Within PBEsol+DMFT, substitutional Fe on the Co site (Fe<sub>Co</sub>) in Pt<sub>3</sub>Co<sub>2</sub> (I4/mmm) (1 in every 10 substituted) is found to have a largest long-lived d-shell local moment in the paramagnetic state of 2.699 μ_B and a max. instantaneous d moment of 2.904 μ_B. corundum-type Ti2O3 (R-3c) was studied in PBEsol+DMFT, where its largest long-lived d-shell local moment in the paramagnetic state equals 0.140 μ_B and its max. instantaneous d moment equals 1.329 μ_B. Within PBEsol+DMFT, AlB2-type niobium diboride (P6/mmm) is found to have a largest long-lived d-shell local moment in the paramagnetic state of 0.000 μ_B and a max. instantaneous d moment of 1.678 μ_B. Substitutional Ru on the Ga site (Ru<sub>Ga</sub>) in chalcopyrite silver gallium diselenide (1 in every 10 substituted) was studied in PBEsol+DMFT, where its largest long-lived d-shell local moment in the paramagnetic state equals 0.792 μ_B and its max. instantaneous d moment equals 1.578 μ_B. Substitutional In on the Fe site (In<sub>Fe</sub>) in cubic perovskite FeBaO<sub>3</sub> (1 in every 8 substituted) was studied in PBEsol+DMFT, where its largest long-lived d-shell local moment in the paramagnetic state equals 3.860 μ_B and its max. instantaneous d moment equals 4.009 μ_B. Within PBEsol+DMFT, a neutral vacancy on the Co sublattice (V<sub>Co</sub>) in AlCuCo (P2<sub>1</sub>/m) (calculated in a cell of 24 atoms) is found to have a largest long-lived d-shell local moment in the paramagnetic state of 0.883 μ_B and a max. instantaneous d moment of 1.569 μ_B. A neutral Sc-on-Fe antisite (Sc<sub>Fe</sub>) (site 1 of 2) in Fe<sub>2</sub>ScLaO<sub>6</sub> (R3) (calculated in a cell of 40 atoms) was studied in PBEsol+DMFT, where its largest long-lived d-shell local moment in the paramagnetic state equals 4.670 μ_B and its max. instantaneous d moment equals 4.700 μ_B. Within PBEsol+DMFT, substitutional Al on the Mo site (Al<sub>Mo</sub>) in 2H-molybdenum(IV) telluride (P6<sub>3</sub>/mmc) (1 in every 8 substituted) is found to have a largest long-lived d-shell local moment in the paramagnetic state of 0.443 μ_B and a max. instantaneous d moment of 1.845 μ_B. Within PBEsol+DMFT, IrRu<sub>2</sub>Si<sub>3</sub> (P4/mmm) is found to have a largest long-lived d-shell local moment in the paramagnetic state of 0.089 μ_B, a max. instantaneous d moment of 1.408 μ_B and an effective mass enhancement of 1.045. A neutral Ru-on-Si antisite (Ru<sub>Si</sub>) in Ru<sub>3</sub>VSi<sub>2</sub> (P4/mmm) (calculated in a cell of 24 atoms) was studied in PBEsol+DMFT, where its largest long-lived d-shell local moment in the paramagnetic state equals 0.432 μ_B and its max. instantaneous d moment equals 1.893 μ_B. Within PBEsol+DMFT, RhTeBr (R3m) is found to have a largest long-lived d-shell local moment in the paramagnetic state of 0.000 μ_B and a max. instantaneous d moment of 1.152 μ_B. Within PBEsol+DMFT, the (010) surface of NaNiO2 (Pmmn) (6.8 Å film) is found to have a largest long-lived d-shell local moment in the paramagnetic state of 1.023 μ_B and a max. instantaneous d moment of 1.343 μ_B. L12 TiAl3 (Pm-3m) was studied in PBEsol+DMFT, where its largest long-lived d-shell local moment in the paramagnetic state equals 0.172 μ_B and its max. instantaneous d moment equals 1.655 μ_B. Within PBEsol+DMFT, MnSr<sub>2</sub>TeO<sub>6</sub> (I4/m) (remark: not the ground state) is found to have a largest long-lived d-shell local moment in the paramagnetic state of 4.770 μ_B and a max. instantaneous d moment of 4.794 μ_B. Cr<sub>2</sub>Mo<sub>4</sub>S<sub>4</sub>AsSe<sub>7</sub> (Cm) (dopant pair: middle) was studied in PBEsol+DMFT, where its largest long-lived d-shell local moment in the paramagnetic state equals 0.992 μ_B and its max. instantaneous d moment equals 2.247 μ_B. Within PBEsol+DMFT, Cr<sub>2</sub>CaO<sub>6</sub> (C2/m) is found to have a largest long-lived d-shell local moment in the paramagnetic state of 0.983 μ_B and a max. instantaneous d moment of 1.802 μ_B.